Computed values

## TaSi7C8 (space group R3m)
SevenNet-0 (machine-learned potential) results
G_VRH: 104.8 GPa
Young's modulus E in the Hill approximation: 268.6 GPa
elastic modulus C11: 366.1 GPa
elastic modulus C12: 128.1 GPa
elastic modulus C13: 112.0 GPa
elastic modulus C33: 407.0 GPa

## hexagonal Li3P (space group P63/mmc), +1% biaxial strain in the (11-20) plane, other dimensions held
GGA-PBE results
lowest optical phonon frequency at Γ (imaginary shown as negative): 124.4 cm-1

## In4P2NSb (space group #25)
GGA-PBE results
volume: 25.6 Å^3/atom

## SnPtTe4 (space group #10), -1% (010) biaxial strain
rev-vdW-DF2 results
volume: 27.5 Å^3/atom

## K3TaO8 (space group #121), -1.5% (001) biaxial strain
r²SCAN results
lowest optical phonon frequency at Γ (imaginary shown as negative): 43.09 cm-1
average high-frequency dielectric constant: 2.625
n∞ (orientational average): 1.620
birefringence n∥ − n⊥ relative to the optic axis: 0.021

## α-NiS, -1.2% (0001) biaxial strain
GGA-PBEsol results
lattice parameter along the a axis: 3.365 Å
c: 5.138 Å
mass per unit volume: 5.983 g/cm^3
mean nearest-neighbour (NN) spacing: 2.329 Å
shortest bond length from Ni to its first coordination sphere: 2.329 Å
longest Ni–X distance (X = first-shell neighbor): 2.569 Å
measured: unstrained NiS (NiAs type, P63/mmc): density 5.5 g/cm³; unstrained NiS (hexagonal, P63/mmc): a = 9.616 Å

## GeBi2Te4, two-dimensional crystal, strained +1% along both in-plane axes
PW91 results
computed bandgap energy: 0.91 eV

## WTiSSe3 (space group #156)
GFN1-xTB (tight binding) results
electronic density of states near the Fermi level (within about 0.2 eV): 0.263 states/eV per atom
G_VRH: 16.52 GPa
Young's modulus E in the Hill approximation: 44.86 GPa
elastic modulus C11: 132.3 GPa
elastic modulus C12: 34.65 GPa
elastic modulus C13: 19.97 GPa

## LaLuF6 (space group P2/m)
GGA-PBEsol results
mass per unit volume: 5.701 g/cm^3
mean nearest-neighbour (NN) spacing: 2.261 Å
lattice parameter along the a axis: 4.462 Å
cell parameter along the b axis: 4.014 Å
c: 6.959 Å
β (conventional cell): 90.39 °

## LuTaO4 (space group #115), 5 GPa
r²SCAN results
lattice parameter along the a axis: 3.529 Å
c: 5.262 Å
mass per unit volume: 10.64 g/cm^3
mean nearest-neighbour (NN) spacing: 2.074 Å
smallest separation between any tantalum atom and another atom: 2.010 Å
measured: LuTaO4 (phase not stated) at ambient pressure: density 9.75 g/cm³

## TaPtAs2I2 (space group #6)
PBE+D3(BJ) results
mass per unit volume: 8.661 g/cm^3
mean nearest-neighbour (NN) spacing: 2.631 Å
lattice parameter along the a axis: 6.165 Å
cell parameter along the b axis: 3.654 Å
c: 6.635 Å
β (conventional cell): 90.11 °

## SnSi4Ge5 (space group #8), uniaxial strain ∥ [010]: -1.5%
GGA-PBEsol results
longest Sn–X distance (X = first-shell neighbor): 2.621 Å